r2SCAN run on Hf2NbFe (space group Amm2) finished: largest local moment = 2.34 Bohr magnetons, volume magnetization μ0M = 0.00 T, magnitude of the spin polarisation of the Fermi-level density of states = 0.00 %, ferromagnetic stabilization energy relative to the lowest competing magnetic order = -19 meV per magnetic atom
BEEF-vdW run on tetragonal In2Pd2Co2Zr3Sb (space group I-4m2, No. 119) finished: ΔEf = -0.4 eV/atom
r2SCAN run on Rb3Hg2 (space group Immm), (001) surface finished: work function = 1.9 eV
r2SCAN run on NdInVN3 (space group P21/c) finished: ρ = 6.59 g/cm³, E_compound − E_competing phases = 35 meV/atom, density of states at the Fermi level = 0.22 per eV per atom
r2SCAN run on CoNiCu3 (space group R3m) (remark: the magnetic order is undecided) finished: largest local moment = 1.99 Bohr magnetons, volume magnetization μ0M = 0.53 T, magnitude of the spin polarisation of the Fermi-level density of states = 48 %, ferromagnetic stabilization energy relative to the lowest competing magnetic order = 0.0 meV per magnetic atom
r²SCAN+U run on tetragonal calcium vanadium oxide CaV4O9 (space group P4/n, No. 85) (remark: the magnetic order is undecided) finished: total magnetic moment per atom = 0.0 μB per atom
r2SCAN run on tetragonal CoCu2SiTe4 (space group I-42m, No. 121) finished: average volume per atom = 26 Å³/atom
r²SCAN+U+rVV10 run on hexagonal nickel zirconium tin oxide NiZrSnO6 (space group P6_322, No. 182) finished: ρ = 6.05 g/cm³, E_compound − E_competing phases = 215 meV/atom
r²SCAN+rVV10 run on orthorhombic copper mercury tin oxide Cu2HgSn2O4 (space group Pmn2_1, No. 31) finished: ΔEf = -1.2 eV/atom
r2SCAN run on tetragonal calcium iridium oxide CaIr2O5 (space group P4/mmm, No. 123) finished: ΔEf = -1.2 eV/atom
HSE06 run on tetragonal Li5SbTe (space group I4_1md, No. 109) finished: computed minimum direct band gap = 1.90 eV, computed Eg^SOC = 1.66 eV
r²SCAN+DMFT at 600 K with a fixed double counting, paramagnetic run on monoclinic lithium hafnium titanium sulfide Li4Hf2TiS6 (space group P2_1/m, No. 11), double counting: fixed, bands: r2scan, kelvin: 600 finished: band gap of the paramagnetic state from DMFT = 0.0 eV, mass renormalisation factor within DMFT = 1.48, Sommerfeld coefficient γ per formula unit from DMFT = 16.7 mJ/(mol K²), largest dynamically screened local magnetic moment along a single axis in the paramagnetic phase (DMFT) = 0.55 Bohr magnetons, largest equal-time local moment ⟨m_z²⟩^(1/2) from dynamical mean-field theory (DMFT) = 1.58 Bohr magnetons
r²SCAN+rVV10 run on tetragonal bismuth iron molybdenum oxide Bi2FeMoO7 (space group P4_1, No. 76) finished: average volume per atom = 13 Å³/atom
r2SCAN run on orthorhombic Mg2SiO4 (magnesium orthosilicate) (space group Pbam, No. 55) finished: rigidity modulus = 119 GPa, Young's modulus = 296 GPa [experimental value: Mg2SiO4 (gamma): shear modulus 119 GPa; Mg2SiO4 (orthorhombic, Pnma): Young's modulus 201 GPa (293 K, polycrystal average from single-crystal data)]
r²SCAN+U run on orthorhombic V2O6As (space group P2_12_12_1, No. 19) finished: rigidity modulus = 72 GPa, Young's modulus = 181 GPa
r2SCAN run on cubic intermetallic YFeCo4 (space group F-43m, No. 216) finished: compression modulus = 148 GPa
r²SCAN+rVV10 run on monoclinic nickel hafnium zirconium sulfide Ni2HfZrS6 (space group P2/m, No. 10) finished: largest local moment = 1.21 Bohr magnetons, volume magnetization μ0M = 0.00 T, magnitude of the spin polarisation of the Fermi-level density of states = 36 %
r2SCAN run on cubic BaAs2O6 (space group Fd-3m, No. 227) finished: average volume per atom = 12 Å³/atom
r²SCAN+rVV10 run on orthorhombic titanium nickel phosphide Ti2Ni4P3 (space group Pnma, No. 62) finished: ΔEf = -0.9 eV/atom
HSE06 run on CsCl-type barium selenide finished: computed minimum direct band gap = 2.25 eV [experimental value: BaSe (phase not stated): smallest direct gap 3.66 eV (2 K, at X)]
r2SCAN run on hexagonal intermetallic ZrMoGa3 (space group P6_3/mmc, No. 194) finished: ρ = 7.36 g/cm³, E_compound − E_competing phases = 317 meV/atom, E_coh = 4.11 eV/atom, density of states at the Fermi level = 0.47 per eV per atom
r²SCAN+U+rVV10 run on monoclinic CoCu2SbO5 (space group C2/c, No. 15) finished: ΔEf = -1.1 eV/atom
r2SCAN run on monoclinic silver niobium oxide AgNbO4 (space group P2_1/m, No. 11) finished: ΔEf = -1.7 eV/atom
r²SCAN+rVV10 run on BaInBi (space group P3m1) finished: total magnetic moment per atom = 0.0 μB per atom